We ran PET-OMat-S (machine-learned potential) on Ca2Ni3P4 in P-4m2 and found that its C44 is 79.71 GPa, its Poisson's ratio (Voigt–Reuss–Hill average) is 0.239, its aggregate compressional wave velocity V_P is 6.562 km/s, its speed of sound (shear waves, polycrystal) is 3.843 km/s and its Debye temperature from elastic wave velocities is 508.7 K.